Computed values

Task: estimate the GGA-PBEsol result for a neutral O vacancy (site 1 of 8) in Mg2GaAl3O8 (Cm) (28-atom cell, from the pure elements).
Answer: defect formation enthalpy ΔH_f 6.32 eV

Task: estimate the GGA-PBE result for neutral aluminum on the indium site (site 1 of 3) in In₄Ga₃AlN₈ (P4̄, no. 81) (vs. pure elements, 32 atoms/cell).
Answer: defect formation enthalpy ΔH_f -2.78 eV

Task: estimate the GGA-PBE result for a neutral vacant carbon site (site 2 of 2) in Zr₅Al₂C₃ (C2/m, no. 12) (vs. pure elements, 30 atoms/cell) (remark: doubtful: it includes the strain energy of another functional's geometry).
Answer: defect formation enthalpy ΔH_f 3.07 eV

Q: What does revPBE give for a neutral vacant copper site (site 3 of 3) in AuCuSn₂ (R3, no. 146) (vs. pure elements, 24 atoms/cell) (remark: doubtful: it includes the strain energy of another functional's geometry)?
A: The defect formation enthalpy ΔH_f is 0.09 eV.

Task: estimate the GGA-PBEsol result for a neutral As vacancy (site 1 of 2) in In5As2Sb3 (Cm) (30-atom cell, from the pure elements) (remark: doubtful).
Answer: defect formation enthalpy ΔH_f 2.00 eV

Q: What does GGA-PBEsol give for a neutral Co-on-Ge antisite (next to 3 Co and 6 Ti) in Ti3Co3Ge2Si (P3) (27-atom cell, from the pure elements)?
A: The defect formation enthalpy ΔH_f is 1.81 eV.

Task: estimate the GGA-PBEsol result for a neutral vacant oxygen site (site 1 of 6) in Hf₃ZrO₈ (Pmm2, no. 25) (vs. pure elements, 24 atoms/cell).
Answer: defect formation enthalpy ΔH_f 6.11 eV

Q: What does AM05 give for a neutral vacant arsenic site (next to 1 Al and 3 Ga) in GaAlAs₂ (P3m1, no. 156) (in-plane strain: +2.4% biaxial, plane: (0001), cell size: 32 atoms, μ_i = μ_i(pure element)) (remark: doubtful: it includes the strain energy of another functional's geometry)?
A: The defect formation enthalpy ΔH_f is 3.27 eV.

Task: estimate the vdW-DF-cx result for a neutral vacant zirconium site (site 2 of 2) in HfZr₄N₅ (C2/m, no. 12) (vs. pure elements, 30 atoms/cell) (remark: doubtful: it includes the strain energy of another functional's geometry).
Answer: defect formation enthalpy ΔH_f 3.21 eV

Task: estimate the r2SCAN+D3(BJ) result for a neutral Hf vacancy (site 1 of 2) in Hf2TiVO8 (P1) (36-atom cell, from the pure elements) (remark: doubtful: it includes the strain energy of another functional's geometry).
Answer: defect formation enthalpy ΔH_f 10.13 eV

Q: What does GGA-PBE give for neutral indium on the aluminum site (6-fold site) in InAlO₃ (P1, no. 1) (vs. pure elements, 30 atoms/cell)?
A: The defect formation enthalpy ΔH_f is 3.49 eV.

Q: What does PET-OMat-S (machine-learned potential) give for a neutral N interstitial in fcc Ir (Fm-3m) (27-atom cell, from the pure elements)?
A: The defect formation enthalpy ΔH_f is 3.07 eV.

Q: What does PET-OMAD-S (machine-learned potential) give for a neutral vacant germanium site in CaGaGe (P6₃/mmc, no. 194) (vs. pure elements, 36 atoms/cell)?
A: The defect formation enthalpy ΔH_f is 1.51 eV.

Task: estimate the GGA-PBEsol result for a neutral scandium self-interstitial in monoclinic wolframite ScNbO₄ (vs. pure elements, 24 atoms/cell).
Answer: defect formation enthalpy ΔH_f 0.02 eV

Task: estimate the DFT-LDA result for a neutral Cu interstitial in Ge3Si7 (R3m) (30-atom cell, Si-rich) (remark: doubtful: it includes the strain energy of another functional's geometry).
Answer: defect formation enthalpy ΔH_f 1.38 eV

Q: What does r2SCAN+D3(BJ) give for a neutral vacant selenium site (site 3 of 3) in Cu₂GeSe₃ (Cc, no. 9) (vs. pure elements, 36 atoms/cell) (remark: doubtful: it includes the strain energy of another functional's geometry)?
A: The defect formation enthalpy ΔH_f is 1.90 eV.

Q: What does WC give for a neutral hydrogen interstitial in LiF (I4/mmm, no. 139) (in-plane strain: +0.5% biaxial, plane: (001), cell size: 32 atoms, μ_F at the F-rich limit) (remark: doubtful: it includes the strain energy of another functional's geometry)?
A: The defect formation enthalpy ΔH_f is 3.49 eV.

Task: estimate the GGA-PBEsol result for a neutral vacant silicon site (site 1 of 6) in Sn₂Si₃ (Cm, no. 8) (Si-rich limit, 30-atom supercell).
Answer: defect formation enthalpy ΔH_f -0.68 eV

Task: estimate the GGA-PBE result for neutral gallium on the arsenic site in GaAs (As-rich limit, 32-atom supercell) (remark: doubtful: it includes the strain energy of another functional's geometry).
Answer: defect formation enthalpy ΔH_f 2.79 eV

Task: estimate the PBE+D3(BJ) result for neutral sulfur on the selenium site in ZrTiS₂Se₂ (P3̄m1, no. 164) (vs. pure elements, 24 atoms/cell).
Answer: defect formation enthalpy ΔH_f -0.56 eV

Q: What does PET-OMAD-S (machine-learned potential) give for a neutral vacant sulfur site in MgPb₂SSe₂ (P3̄m1, no. 164) (vs. pure elements, 24 atoms/cell)?
A: The defect formation enthalpy ΔH_f is 2.28 eV.

Q: What does MACE-MPA-0 (machine-learned potential) give for neutral tin on the hafnium site in SnHf₂SiO₈ (Immm, no. 71) (vs. pure elements, 36 atoms/cell)?
A: The defect formation enthalpy ΔH_f is 5.65 eV.

Q: What does optB88-vdW give for a neutral vacant selenium site (site 1 of 2) in Hf₃S₄Se₂ (P3m1, no. 156) (vs. pure elements, 36 atoms/cell) (remark: doubtful: it includes the strain energy of another functional's geometry)?
A: The defect formation enthalpy ΔH_f is 3.61 eV.

Task: estimate the SevenNet-0 (machine-learned potential) result for neutral magnesium on the zinc site in Mg₃ZnO₄ (R3̄m, no. 166) (vs. pure elements, 32 atoms/cell).
Answer: defect formation enthalpy ΔH_f -2.78 eV